## BaLaAu2Zn2 [P-3m1]
AM05 results
density of states within about 0.4 eV of the Fermi level: 0.707 states/eV per atom

## Li3As [P6_3/mmc], (0001) surface, 7.8 Å thick film
evGW0@r²SCAN results
calculated band gap: 2.7 eV

## Mg2Pd5Au5 [C2/m], neutral Au monovacancy (V_Au) (next to 2 Au, 4 Mg and 6 Pd), 36-atom cell, chemical potentials of the pure elements
HSE06 hybrid DFT results
remark: doubtful: it includes the strain energy of another functional's geometry
defect formation energy: 1.4 eV

## Sc2Rh6B [Fm-3m], (111) surface, 9.1 Å thick film
HSEsol results
density of states within about 0.2 eV of the Fermi level: 0.556 states/eV per atom

## α-Ti3AlC2, Pt dopant on an Al site (Pt_Al), 1 out of 8
HSE12 results
density of states within about 0.4 eV of the Fermi level: 0.242 states/eV per atom

## Ga4Al3AsSb6 [Cm], In substituting for Ga (site 3 of 4), 1 in 12
r²SCAN+SOC results
remark: doubtful: it includes the strain energy of another functional's geometry
substitution energy: 0.1 eV

## Zn3Ta2O8 [C2/c], H dopant on an O site (H_O) (site 3 of 4), 1 out of 16
HSE06 hybrid DFT results
remark: doubtful: it includes the strain energy of another functional's geometry
substitution energy: 5.5 eV

## BaSr2LaRuZnO8 [Amm2]
HSE06 hybrid DFT results
density: 6.203 g/cm³
mean distance to the nearest neighbour: 2.124 Å
lattice constant a: 5.569 Å
lattice constant b: 5.605 Å
lattice constant c: 12.79 Å
mean distance from Sr to its nearest neighbour: 2.495 Å